Relaxed structures from a DFT study of N on Si's site near the interface of pseudomorphic Si0.75Ge0.25 on Si(001)

They can include metastable forms and reference structures, such as a clean host or a free molecule. Learned potentials proposed many of the starting structures, and made any amorphous part.

A periodic cell (Ge30NSi209, charge +1), relaxed in r2SCAN:
240
Lattice="12.174 0 0 0 12.174 0 0 0 32.9198" pbc="T T T"
Si 7.927 0.58 0.701
Si 11.572 1.84 0.701
Si 3.046 3.014 0.718
Si 6.686 4.268 0.7
Ge 10.347 5.456 0.727
Si 1.832 6.668 0.71
Si 5.474 7.908 0.709
Ge 9.127 9.12 0.716
Ge 0.636 10.294 0.692
Si 4.279 11.548 0.717
Ge 0.026 0.009 2.091
Si 3.672 1.193 2.087
Ge 7.315 2.422 2.096
Si 10.968 3.61 2.123
Si 2.412 4.833 2.063
Si 6.11 6.091 2.062
Si 9.755 7.296 2.124
Si 1.233 8.463 2.108
Si 4.864 9.719 2.089
Si 8.491 10.956 2.102
Ge 4.253 5.473 3.443
Si 7.919 6.688 3.442
Si 1.882 0.577 3.472
Si 5.479 1.767 3.477
Si 9.166 2.989 3.5
Si 0.612 4.255 3.464
Si 11.586 7.88 3.481
Si 3.046 9.107 3.464
Si 6.681 10.325 3.463
Ge 10.336 11.538 3.51
Si 3.62 7.296 4.846
Si 7.308 8.494 4.799
Si 2.474 10.932 4.832
Si 9.724 1.191 4.919
Ge 1.223 2.405 4.859
Ge 4.872 3.603 4.881
Ge 8.539 4.854 4.858
Si 0.012 6.065 4.854
Si 11.009 9.688 4.861
Si 6.095 12.135 4.853
Si 10.397 5.439 6.245
Si 1.827 6.668 6.228
Ge 5.492 7.854 6.208
Ge 9.152 9.066 6.205
Si 4.267 11.555 6.207
Si 7.89 0.557 6.256
Si 11.561 1.782 6.259
Si 3.034 3.019 6.286
Si 6.715 4.222 6.262
Ge 0.666 10.322 6.279
Si 3.642 1.168 7.596
Si 7.314 2.393 7.598
Si 10.993 3.615 7.608
Si 2.413 4.861 7.612
Si 6.091 6.029 7.631
Si 9.758 7.243 7.601
Ge 4.897 9.736 7.633
Si 1.281 8.451 7.665
Ge 8.511 10.886 7.699
Si 0.002 12.171 7.661
Si 5.481 1.758 8.917
Si 9.17 2.966 8.931
Si 7.948 6.631 8.94
Si 1.839 0.598 9.003
Si 0.613 4.248 9.007
Si 4.249 5.408 8.962
Ge 11.574 7.896 9.016
Si 10.374 11.543 9.044
Ge 3.117 9.047 9.123
Si 6.68 10.201 9.121
Si 8.557 4.793 10.233
Si 4.858 3.56 10.264
Si 9.742 1.203 10.367
Si 1.272 2.446 10.371
Si 0.022 6.062 10.401
Si 10.94 9.733 10.424
Si 2.377 10.946 10.391
Ge 6.13 12.16 10.375
Ge 3.811 7.137 10.615
Ge 7.258 8.297 10.573
Si 6.653 4.385 11.491
Ge 11.595 1.816 11.746
Si 3.088 3.072 11.74
Ge 10.282 5.519 11.727
Ge 4.218 11.585 11.746
Si 7.921 0.724 11.776
Si 1.812 6.647 11.816
Si 9.111 9.168 11.8
Si 0.59 10.33 11.782
Si 5.894 6.666 11.95
Si 7.294 2.648 13.052
Si 1.153 8.494 13.135
Si 8.501 11.036 13.133
Si 3.626 1.276 13.165
Ge 11.012 3.71 13.173
Si 2.628 4.928 13.174
Si 9.5 7.305 13.154
Si 0 12.148 13.157
Ge 4.805 9.812 13.266
N 5.94 6.521 13.74
Si 1.822 0.604 14.505
Ge 5.504 1.923 14.491
Si 9.092 3.155 14.498
Si 0.748 4.312 14.511
Si 4.511 5.722 14.517
Si 7.561 6.755 14.517
Ge 11.425 7.916 14.508
Si 6.724 10.392 14.544
Si 10.332 11.59 14.507
Si 2.946 9.098 14.557
Si 6.066 0.056 15.898
Ge 9.693 1.279 15.873
Ge 1.231 2.458 15.91
Si 4.913 3.797 15.877
Si 8.423 4.957 15.854
Ge 0.003 6.09 15.921
Si 7.28 8.594 15.948
Si 10.913 9.793 15.907
Si 2.419 10.992 15.898
Si 3.635 7.355 15.958
Si 3.092 3.129 17.247
Si 10.274 5.509 17.242
Si 7.88 0.626 17.285
Si 11.538 1.869 17.283
Si 6.699 4.294 17.301
Si 1.829 6.731 17.316
Si 5.458 7.987 17.306
Si 9.123 9.166 17.291
Si 0.584 10.378 17.255
Si 4.248 11.602 17.254
Si 12.156 0.037 18.627
Si 3.661 1.278 18.61
Si 7.288 2.458 18.65
Si 10.91 3.694 18.625
Si 6.076 6.134 18.644
Si 9.73 7.332 18.635
Si 1.205 8.57 18.643
Si 2.43 4.901 18.654
Si 4.852 9.802 18.662
Si 8.505 10.988 18.651
Si 1.822 0.654 19.97
Si 5.47 1.85 20.008
Si 9.118 3.058 20.008
Si 0.582 4.292 19.983
Si 4.257 5.511 20.009
Si 7.906 6.727 20.004
Si 11.556 7.939 19.998
Si 3.028 9.176 20.009
Si 6.687 10.382 20.018
Si 10.341 11.591 20.001
Si 1.198 2.465 21.347
Si 6.079 0.03 21.376
Si 9.733 1.238 21.37
Si 4.861 3.68 21.366
Si 8.509 4.892 21.361
Si 12.167 6.113 21.359
Si 3.642 7.339 21.364
Si 7.296 8.548 21.37
Si 10.945 9.763 21.361
Si 2.423 11.006 21.357
Si 7.909 0.628 22.733
Si 11.561 1.845 22.724
Si 3.029 3.066 22.715
Si 6.69 4.278 22.728
Si 10.342 5.495 22.719
Si 1.819 6.717 22.723
Si 5.471 7.934 22.727
Si 9.125 9.151 22.728
Si 0.601 10.376 22.718
Si 4.251 11.59 22.728
Si 12.166 0.019 24.089
Si 3.641 1.241 24.084
Si 7.3 2.452 24.091
Si 10.952 3.67 24.086
Si 2.427 4.888 24.083
Si 6.08 6.104 24.087
Si 9.734 7.319 24.084
Si 1.211 8.545 24.081
Si 4.861 9.759 24.086
Si 8.516 10.973 24.093
Si 1.821 0.622 25.449
Si 5.472 1.838 25.446
Si 9.129 3.054 25.45
Si 0.606 4.274 25.448
Si 4.256 5.487 25.446
Si 7.911 6.705 25.447
Si 11.563 7.925 25.445
Si 3.038 9.143 25.446
Si 6.689 10.358 25.449
Si 10.344 11.578 25.453
Si 6.08 0.009 26.809
Si 9.736 1.228 26.815
Si 1.214 2.447 26.811
Si 4.866 3.66 26.809
Si 8.518 4.876 26.811
Si 12.171 6.098 26.81
Si 3.648 7.313 26.805
Si 7.303 8.529 26.808
Si 10.954 9.747 26.81
Si 2.431 10.967 26.808
Si 7.908 0.612 28.171
Si 11.566 1.832 28.175
Si 3.046 3.047 28.172
Si 6.693 4.26 28.172
Si 10.346 5.478 28.171
Si 1.827 6.7 28.169
Si 5.478 7.911 28.165
Si 9.13 9.134 28.172
Si 0.61 10.35 28.17
Si 4.258 11.569 28.173
Si 0.005 0.002 29.53
Si 3.654 1.22 29.537
Si 7.3 2.432 29.537
Si 10.956 3.654 29.541
Si 2.437 4.872 29.531
Si 6.079 6.083 29.531
Si 9.733 7.301 29.529
Si 1.22 8.523 29.532
Si 4.873 9.735 29.523
Si 8.521 10.96 29.533
Si 1.831 0.603 30.897
Si 5.48 1.819 30.907
Si 9.128 3.033 30.899
Si 0.619 4.257 30.896
Si 4.259 5.472 30.902
Si 7.905 6.688 30.889
Si 11.565 7.9 30.883
Si 3.057 9.119 30.891
Si 6.695 10.342 30.89
Si 10.354 11.568 30.889
Si 8.497 4.857 32.247
Si 7.278 8.506 32.245
Si 10.956 9.727 32.224
Si 2.478 10.952 32.243
Si 9.747 1.21 32.267
Si 1.224 2.429 32.26
Si 4.861 3.643 32.27
Si 0.018 6.084 32.252
Si 3.651 7.295 32.268
Si 6.096 12.16 32.265

A periodic cell (Ge30NSi209, charge +1), relaxed in r2SCAN:
240
Lattice="12.174 0 0 0 12.174 0 0 0 32.9198" pbc="T T T"
Si 7.914 0.59 0.7
Si 11.563 1.842 0.706
Si 3.037 3.023 0.723
Si 6.68 4.276 0.701
Ge 10.339 5.458 0.73
Si 1.825 6.676 0.717
Si 5.468 7.919 0.715
Ge 9.118 9.127 0.724
Ge 0.626 10.302 0.704
Si 4.265 11.56 0.728
Ge 0.009 0.017 2.111
Si 3.651 1.208 2.103
Ge 7.304 2.432 2.1
Si 10.955 3.611 2.128
Si 2.399 4.841 2.072
Si 6.1 6.098 2.064
Si 9.74 7.296 2.129
Si 1.22 8.469 2.119
Si 4.853 9.732 2.099
Si 8.468 10.967 2.103
Ge 4.245 5.482 3.448
Si 1.856 0.602 3.498
Si 5.467 1.781 3.482
Si 9.153 2.997 3.511
Si 0.595 4.262 3.474
Si 7.905 6.691 3.453
Si 11.569 7.88 3.49
Si 3.033 9.123 3.473
Si 6.666 10.341 3.479
Ge 10.3 11.555 3.519
Si 3.607 7.306 4.846
Si 7.284 8.498 4.805
Si 10.953 9.687 4.847
Si 2.463 10.955 4.844
Si 9.698 1.206 4.945
Ge 1.181 2.433 4.902
Ge 4.861 3.613 4.89
Ge 8.522 4.856 4.871
Si 12.155 6.059 4.87
Si 6.085 12.162 4.868
Si 1.816 6.667 6.226
Ge 5.471 7.859 6.222
Ge 9.117 9.058 6.229
Ge 0.608 10.357 6.231
Si 4.261 11.588 6.224
Si 7.867 0.584 6.296
Si 11.504 1.827 6.317
Si 3.026 3.031 6.3
Si 6.701 4.22 6.282
Si 10.366 5.448 6.281
Si 3.638 1.197 7.631
Si 2.392 4.867 7.63
Si 6.08 6.027 7.634
Si 9.695 7.229 7.643
Si 1.174 8.47 7.576
Ge 4.887 9.754 7.629
Si 12.154 0.01 7.653
Si 7.289 2.415 7.662
Si 10.896 3.651 7.702
Ge 8.486 10.888 7.705
Si 1.819 0.594 8.999
Si 5.459 1.793 8.994
Si 0.593 4.252 9.024
Si 4.27 5.394 8.99
Si 7.889 6.616 9.019
Ge 11.538 7.914 9.013
Ge 2.995 9.135 9
Si 10.351 11.577 9.032
Si 9.05 3.058 9.1
Si 6.666 10.218 9.152
Ge 3.564 7.212 10.331
Si 9.699 1.209 10.388
Si 1.212 2.411 10.353
Si 4.811 3.578 10.375
Si -0.001 6.075 10.381
Si 10.951 9.778 10.401
Si 2.382 10.957 10.393
Ge 6.106 12.15 10.405
Si 8.352 4.878 10.498
Ge 7.232 8.297 10.592
Si 3.009 2.946 11.743
Si 7.906 0.686 11.8
Ge 11.558 1.792 11.754
Ge 10.289 5.549 11.772
Si 1.811 6.645 11.82
Si 9.151 9.206 11.78
Si 0.605 10.329 11.777
Ge 4.274 11.395 11.794
Si 6.407 4.386 11.891
Si 6.223 7.326 12.709
N 5.542 5.676 12.826
Si 3.633 1.126 13.142
Si 7.251 2.536 13.136
Si 2.418 4.782 13.112
Si 1.289 8.531 13.131
Ge 10.936 3.673 13.17
Si 9.808 7.441 13.156
Ge 4.981 9.45 13.227
Si 8.512 11.02 13.157
Si 0.006 12.133 13.161
Si 4.386 5.416 14.209
Si 7.934 6.98 14.435
Si 1.83 0.553 14.514
Ge 5.462 1.804 14.529
Si 9.052 3.131 14.516
Si 0.63 4.249 14.519
Ge 11.637 7.987 14.542
Si 10.348 11.587 14.518
Si 3.061 9.085 14.569
Si 6.747 10.397 14.581
Si 4.9 3.728 15.814
Si 8.443 5.018 15.776
Si 3.779 7.214 15.763
Si 6.087 -0.001 15.936
Ge 9.708 1.273 15.889
Ge 1.238 2.414 15.899
Ge 0.048 6.08 15.919
Si 10.975 9.813 15.928
Si 2.459 10.938 15.897
Si 7.387 8.634 15.968
Si 3.1 3.099 17.23
Si 6.703 4.319 17.209
Si 10.291 5.52 17.216
Si 1.955 6.675 17.227
Si 5.519 7.926 17.22
Si 7.895 0.623 17.297
Si 11.559 1.851 17.293
Si 9.195 9.19 17.328
Si 0.64 10.376 17.275
Si 4.264 11.567 17.272
Si 0.014 0.025 18.64
Si 3.682 1.256 18.599
Si 7.307 2.489 18.601
Si 10.931 3.698 18.604
Si 2.468 4.876 18.634
Si 6.103 6.115 18.612
Si 9.765 7.324 18.636
Si 1.279 8.516 18.584
Si 4.883 9.734 18.612
Si 8.542 10.999 18.669
Si 1.851 0.651 19.974
Si 5.496 1.857 19.977
Si 9.131 3.067 19.983
Si 0.606 4.291 19.964
Si 4.288 5.497 19.991
Si 7.928 6.715 19.985
Si 11.618 7.913 19.966
Si 3.066 9.144 19.986
Si 6.704 10.354 19.989
Si 10.374 11.593 20.015
Si 6.098 0.02 21.338
Si 1.218 2.465 21.338
Si 10.987 9.742 21.338
Si 2.453 10.984 21.334
Si 9.749 1.247 21.358
Si 4.884 3.671 21.355
Si 8.53 4.889 21.352
Si 0.021 6.102 21.352
Si 3.667 7.319 21.354
Si 7.317 8.534 21.355
Si 7.923 0.62 22.71
Si 11.577 1.85 22.715
Si 3.048 3.066 22.706
Si 6.709 4.273 22.719
Si 10.362 5.493 22.71
Si 1.843 6.709 22.718
Si 5.492 7.925 22.718
Si 9.154 9.137 22.706
Si 0.63 10.366 22.704
Si 4.274 11.585 22.706
Si 0.008 0.014 24.071
Si 3.654 1.234 24.069
Si 7.313 2.443 24.078
Si 10.966 3.67 24.081
Si 2.444 4.883 24.082
Si 6.096 6.098 24.082
Si 9.751 7.314 24.077
Si 1.23 8.539 24.074
Si 4.88 9.755 24.072
Si 8.536 10.965 24.07
Si 1.833 0.62 25.437
Si 5.482 1.834 25.436
Si 9.139 3.05 25.441
Si 0.618 4.274 25.445
Si 4.271 5.486 25.444
Si 7.925 6.702 25.441
Si 11.577 7.925 25.439
Si 3.055 9.143 25.437
Si 6.708 10.355 25.434
Si 10.358 11.575 25.438
Si 6.09 0.005 26.799
Si 9.745 1.224 26.806
Si 1.222 2.444 26.805
Si 4.875 3.656 26.804
Si 8.525 4.873 26.806
Si 0.006 6.098 26.807
Si 3.657 7.314 26.801
Si 7.312 8.528 26.802
Si 10.962 9.748 26.803
Si 2.44 10.967 26.801
Si 7.914 0.612 28.165
Si 11.572 1.832 28.17
Si 3.05 3.048 28.169
Si 6.698 4.26 28.169
Si 10.351 5.479 28.168
Si 1.834 6.703 28.168
Si 5.485 7.914 28.162
Si 9.136 9.136 28.167
Si 0.616 10.352 28.165
Si 4.265 11.569 28.166
Si 0.006 0.003 29.53
Si 3.654 1.221 29.534
Si 7.301 2.432 29.534
Si 10.958 3.654 29.538
Si 2.438 4.874 29.53
Si 6.08 6.085 29.529
Si 9.735 7.304 29.528
Si 1.221 8.526 29.533
Si 4.873 9.738 29.524
Si 8.521 10.962 29.532
Si 1.83 0.607 30.898
Si 5.477 1.824 30.906
Si 9.128 3.035 30.897
Si 0.617 4.26 30.896
Si 4.258 5.477 30.903
Si 7.905 6.694 30.888
Si 11.564 7.904 30.886
Si 3.054 9.124 30.894
Si 6.692 10.349 30.893
Si 10.352 11.57 30.889
Si 8.493 4.86 32.245
Si 7.273 8.512 32.248
Si 10.95 9.733 32.231
Si 9.741 1.212 32.269
Si 1.219 2.432 32.264
Si 4.855 3.648 32.272
Si 0.013 6.088 32.255
Si 3.646 7.301 32.274
Si 2.47 10.957 32.25
Si 6.083 12.168 32.269

A periodic cell (Ge30NSi209, charge +1), relaxed in HSE06:
240
Lattice="12.174 0 0 0 12.174 0 0 0 32.9198" pbc="T T T"
Si 7.917 0.597 0.697
Si 11.564 1.855 0.703
Si 3.037 3.031 0.72
Si 6.679 4.287 0.695
Ge 10.342 5.471 0.726
Si 1.83 6.688 0.72
Si 5.468 7.93 0.713
Ge 9.12 9.136 0.723
Ge 0.629 10.309 0.7
Si 4.267 11.569 0.725
Ge 0.013 0.027 2.103
Si 3.655 1.217 2.098
Ge 7.309 2.442 2.094
Si 10.965 3.628 2.124
Si 2.403 4.85 2.071
Si 6.106 6.111 2.061
Si 9.753 7.31 2.132
Si 1.234 8.483 2.126
Si 4.857 9.743 2.099
Si 8.475 10.98 2.106
Ge 4.248 5.5 3.447
Si 7.911 6.71 3.447
Si 1.859 0.616 3.494
Si 5.469 1.795 3.478
Si 9.159 3.018 3.501
Si 0.601 4.277 3.476
Si 11.582 7.894 3.493
Si 3.044 9.148 3.488
Si 6.669 10.357 3.478
Ge 10.311 11.567 3.524
Si 7.297 8.517 4.801
Si 6.089 0.005 4.867
Si 9.709 1.234 4.933
Ge 1.194 2.44 4.901
Ge 4.865 3.628 4.891
Ge 8.529 4.877 4.868
Si 0.004 6.078 4.875
Si 3.612 7.323 4.854
Si 10.989 9.705 4.858
Si 2.478 10.988 4.859
Si 1.825 6.683 6.24
Ge 5.482 7.884 6.22
Ge 9.136 9.079 6.218
Si 4.272 11.638 6.247
Si 7.876 0.625 6.273
Si 11.513 1.834 6.314
Si 3.028 3.05 6.305
Si 6.704 4.252 6.282
Si 10.38 5.463 6.269
Ge 0.641 10.362 6.263
Si 2.421 4.877 7.636
Si 6.079 6.051 7.645
Si 9.727 7.249 7.631
Si 1.242 8.484 7.629
Ge 4.889 9.784 7.625
Si 0 0.03 7.668
Si 3.67 1.258 7.675
Si 7.297 2.445 7.653
Si 10.922 3.666 7.689
Ge 8.527 10.944 7.667
Si 1.84 0.622 9.011
Si 0.609 4.261 9.013
Si 4.256 5.436 9.001
Si 7.906 6.654 8.987
Ge 11.558 7.923 9.014
Si 10.371 11.587 9.046
Si 5.499 1.897 9.054
Si 9.073 3.06 9.068
Ge 3.057 9.117 9.066
Si 6.688 10.316 9.072
Ge 6.118 0.028 10.402
Si 9.725 1.231 10.389
Si 1.255 2.447 10.366
Si 8.428 4.906 10.444
Si 0.029 6.077 10.382
Si 10.95 9.77 10.42
Si 2.379 10.969 10.395
Si 4.881 3.718 10.473
Ge 3.716 7.207 10.498
Ge 7.294 8.43 10.469
Ge 10.327 5.527 11.737
Si 7.927 0.71 11.797
Ge 11.595 1.803 11.756
Si 3.055 3.017 11.765
Si 1.803 6.655 11.799
Si 9.123 9.203 11.785
Si 0.6 10.334 11.781
Ge 4.244 11.5 11.772
Si 6.605 4.519 11.963
Si 5.582 7.601 12.008
Si 2.56 4.876 13.123
Si 9.583 7.329 13.11
Si 1.186 8.496 13.127
Si 3.636 1.193 13.153
Si 7.312 2.566 13.163
Ge 11.011 3.69 13.178
N 6.094 6.065 13.165
Ge 4.889 9.598 13.217
Si 8.501 11.024 13.158
Si 0.009 12.132 13.166
Si 4.529 5.56 14.328
Si 7.642 6.616 14.326
Si 1.834 0.566 14.514
Ge 5.493 1.822 14.529
Si 9.135 3.084 14.54
Si 0.733 4.281 14.523
Ge 11.471 7.919 14.51
Si 10.345 11.559 14.513
Si 2.977 9.092 14.553
Si 6.717 10.361 14.552
Si 4.935 3.736 15.839
Si 8.441 4.905 15.824
Si 3.729 7.279 15.823
Si 7.254 8.468 15.821
Ge 9.724 1.22 15.909
Ge 1.246 2.419 15.906
Ge 0.02 6.071 15.913
Si 10.926 9.766 15.911
Si 2.424 10.939 15.899
Si 6.084 12.148 15.93
Si 3.105 3.106 17.235
Si 10.285 5.488 17.229
Si 1.905 6.679 17.243
Si 9.101 9.078 17.216
Si 7.883 0.589 17.297
Si 11.564 1.834 17.301
Si 6.706 4.27 17.271
Si 5.476 7.925 17.256
Si 0.597 10.351 17.26
Si 4.245 11.559 17.264
Si 3.676 1.248 18.597
Si 7.299 2.434 18.636
Si 10.917 3.668 18.613
Si 2.45 4.874 18.636
Si 6.088 6.098 18.624
Si 9.736 7.3 18.618
Si 1.253 8.518 18.595
Si 4.865 9.743 18.63
Si 8.5 10.913 18.608
Si 0 12.171 18.635
Si 1.838 0.632 19.966
Si 5.478 1.83 19.997
Si 9.122 3.039 19.997
Si 0.592 4.275 19.966
Si 4.27 5.486 19.998
Si 7.913 6.698 19.99
Si 11.586 7.903 19.957
Si 3.045 9.137 19.991
Si 6.69 10.339 19.996
Si 10.337 11.54 19.971
Si 9.732 1.199 21.34
Si 1.206 2.446 21.333
Si 0.002 6.091 21.344
Si 10.968 9.726 21.333
Si 2.443 10.976 21.339
Si 6.089 -0.001 21.352
Si 4.869 3.656 21.358
Si 8.517 4.869 21.354
Si 3.654 7.311 21.357
Si 7.304 8.518 21.359
Si 7.913 0.604 22.715
Si 11.56 1.821 22.7
Si 3.032 3.051 22.706
Si 6.695 4.261 22.721
Si 10.349 5.479 22.708
Si 1.825 6.699 22.712
Si 5.479 7.914 22.721
Si 9.14 9.126 22.708
Si 0.613 10.355 22.699
Si 4.262 11.569 22.713
Si -0.001 0.001 24.07
Si 3.647 1.224 24.07
Si 7.305 2.432 24.078
Si 10.954 3.648 24.068
Si 2.431 4.873 24.076
Si 6.086 6.087 24.082
Si 9.741 7.302 24.076
Si 1.218 8.53 24.07
Si 4.87 9.743 24.078
Si 8.527 10.952 24.074
Si 1.823 0.612 25.435
Si 5.474 1.827 25.435
Si 9.131 3.042 25.438
Si 0.605 4.261 25.436
Si 4.258 5.478 25.439
Si 7.915 6.695 25.441
Si 11.567 7.917 25.436
Si 3.043 9.134 25.437
Si 6.698 10.347 25.438
Si 10.35 11.568 25.439
Si 6.084 0 26.799
Si 9.74 1.219 26.805
Si 1.216 2.438 26.802
Si 4.868 3.651 26.801
Si 8.52 4.866 26.803
Si 12.172 6.088 26.8
Si 3.649 7.306 26.798
Si 7.306 8.521 26.802
Si 10.957 9.741 26.802
Si 2.434 10.961 26.799
Si 7.909 0.61 28.163
Si 11.567 1.831 28.169
Si 3.044 3.045 28.165
Si 6.692 4.258 28.166
Si 10.345 5.476 28.165
Si 1.826 6.698 28.163
Si 5.478 7.91 28.159
Si 9.13 9.134 28.166
Si 0.61 10.35 28.163
Si 4.258 11.567 28.165
Si 0.005 0.003 29.527
Si 3.652 1.221 29.532
Si 7.299 2.432 29.532
Si 10.957 3.655 29.537
Si 2.436 4.873 29.526
Si 6.078 6.084 29.526
Si 9.733 7.302 29.524
Si 1.22 8.525 29.528
Si 4.871 9.736 29.52
Si 8.519 10.962 29.53
Si 1.828 0.61 30.895
Si 5.474 1.827 30.904
Si 9.125 3.04 30.894
Si 0.617 4.266 30.895
Si 4.255 5.481 30.9
Si 7.901 6.697 30.884
Si 11.562 7.908 30.88
Si 3.053 9.126 30.89
Si 6.689 10.351 30.889
Si 10.351 11.575 30.887
Si 8.494 4.867 32.242
Si 7.273 8.517 32.245
Si 10.952 9.736 32.225
Si 2.474 10.961 32.245
Si 9.743 1.219 32.265
Si 1.22 2.438 32.26
Si 4.855 3.653 32.268
Si 0.019 6.099 32.253
Si 3.648 7.306 32.271
Si 6.086 12.171 32.266
